Computed values

[PBE0-D3(BJ)//ωB97X-D3(BJ)] Ta⁺ production in the gas phase through e⁻ + TaS → Ta⁺ + S + 2e⁻ (remark: not checked against measurements; a ground state's spin is unsure; an atom's spin-orbit lowering may be too small): thermodynamic threshold energy at 0 K = 12.83 eV
[CCSD(T)//ωB97X-D3(BJ)] dissociative attachment process e + WH2F4 → H⁻ + WHF4 in the gas phase (remark: not checked against measurements): thermodynamic threshold energy at 0 K = 1.36 eV
[CCSD(T)//ωB97X-D3(BJ)] the gas-phase ion-pair formation e⁻ + PtS2 → PtS⁺ + S⁻ + e⁻ (remark: not checked against measurements): thermodynamic threshold energy at 0 K = 10.76 eV
[B2GP-PLYP-D3(BJ)//ωB97X-D3(BJ)] the gas-phase dissociative ionization e⁻ + HfEt(NMe2) → HfEt⁺ (rearranged) + NMe2 + 2 e⁻ (remark: not checked against measurements; the spin-orbit correction may lower a closed shell slightly too much): thermodynamic threshold energy at 0 K = 10.38 eV
[ωB97M-V//ωB97X-D3(BJ)] dissociative ionization of gaseous SiHF2Cl into SiHFCl + F⁺ + 2 e⁻ by electron impact (remark: not checked against measurements): thermodynamic threshold energy at 0 K = 24.27 eV
[r2SCAN-D4//ωB97X-D3(BJ)] gas-phase dissociative ionization e⁻ + BCl3(py) → BCl3⁺ + pyridine + 2 e⁻, py: pyridine (remark: not checked against measurements): thermodynamic threshold energy at 0 K = 12.24 eV
[ωB97M-V//ωB97X-D3(BJ)] dissociative ionization of gaseous SiHBrI2 into SiHBrI + I⁺ + 2 e⁻ by electron impact (remark: not checked against measurements): thermodynamic threshold energy at 0 K = 13.31 eV
[ωB97M-V//ωB97X-D3(BJ)] the gas-phase dissociative electron attachment e⁻ + AlMe2(CH2SiMe3) → AlMe(CH2SiMe3)⁻ + CH3 (remark: not checked against measurements): thermodynamic threshold energy at 0 K = 2.57 eV
[ωB97M-V//ωB97X-D3(BJ)] gas-phase EI fragmentation TiF4(OH2) + e⁻ → [TiF3(OH2)]⁺ + F + 2e⁻ (remark: not checked against measurements): thermodynamic threshold energy at 0 K = 12.93 eV
[ωB97M-V//ωB97X-D3(BJ)] the gas-phase dissociative ionization e⁻ + BHEt2 → BHEt + C2H5⁺ + 2 e⁻ (remark: not checked against measurements): thermodynamic threshold energy at 0 K = 12.34 eV
[ωB97M-V//ωB97X-D3(BJ)] gas-phase dissociative electron attachment e⁻ + ZrCpF2 → ZrCpF⁻ + F (remark: not checked against measurements; a ground state's spin is unsure): thermodynamic threshold energy at 0 K = 6.27 eV
[B2GP-PLYP-D3(BJ)//ωB97X-D3(BJ)] the gas-phase dissociative electron attachment e⁻ + Cu(NH2) → Cu + NH2⁻ (remark: not checked against measurements): thermodynamic threshold energy at 0 K = 1.89 eV